| compound | symmetry | system | method | calculated energy band gap [eV] |
|---|---|---|---|---|
| Cl1 H2 Lu1 O2 | P2_1/m | (010) face, thickness t = 3.5 Å | GGA-PBEsol | 4.76 |